Simulation summary

PET-MAD-S 1.6 (machine-learned potential) run on monoclinic Ag8SbAsP (C2) finished: volume = 20 Å³ per atom
PBEsol run on orthorhombic titanium(IV) oxide (001) (Pnma), 13.6 Å film finished: calculated band gap = 2.7 eV [experiment: bulk TiO2 (phase not stated): band gap 3.03 eV (0 K)]